hybrid DFT (HSE06) gives Ge_In near the a-HfO2/a-In3GaZn2O8 interface (z = 0.7 Å into a-In3GaZn2O8 (z = 0 at interface 2), bonding neighbors: 6 O) (remark: one site in one model; one charge is only metastable; this method missed its lab check) a transition level above valence band of amorphous In3GaZn2O8 (+1/0) of 3.81 eV, a transition level below conduction band of amorphous In3GaZn2O8 (+1/0) of -1.54 eV, a transition level above valence band of amorphous HfO2 (+1/0) of 3.80 eV, a transition level below conduction band of amorphous HfO2 (+1/0) of 1.76 eV, a transition level above valence band of amorphous In3GaZn2O8 (+1/-1) of 3.28 eV and a transition level below conduction band of amorphous In3GaZn2O8 (+1/-1) of -1.01 eV.
DFT (r2SCAN) predicts that N on O's site with added H near the interface of amorphous Al2O3 on amorphous In3GaZn2O8 (0.1 Å into the amorphous In3GaZn2O8 from interface 1) (remark: one site in one model; one charge is only metastable; the glass itself may hold the carrier; includes a wider rearrangement of the stack; the same calculation in HSE06 missed its lab check) has a transition level above valence band of amorphous In3GaZn2O8 (+2/+1) of 1.54 eV.